At the optB88-vdW level, HfAu5 in P-62m shows a density of states within about 0.2 eV of the Fermi level of 0.574 states/eV per atom.
At the MS2 level, Sn2GeSi2 in R-3m shows a density of states within about 0.2 eV of the Fermi level of 0.110 states/eV per atom.
According to rMS-RPBEl, TiPtHg in P4/nmm (+1.2% shear strain between [100] and [001]) has a density of states within about 0.2 eV of the Fermi level of 0.791 states/eV per atom, an energy relative to the unstrained cell of 0.209 meV/atom and a shear stress of 0.339 GPa.
According to DFT-PBEsol, Y2ZrZn in P4mm has a density of states within about 0.2 eV of the Fermi level of 1.272 states/eV per atom, a mean Fermi velocity of 2.274 10⁵ m/s, a shear modulus (Hill average) of 30.25 GPa, a Young's modulus (Hill average) of 77.49 GPa, an elastic constant C11 of 91.58 GPa and an elastic constant C12 of 35.17 GPa.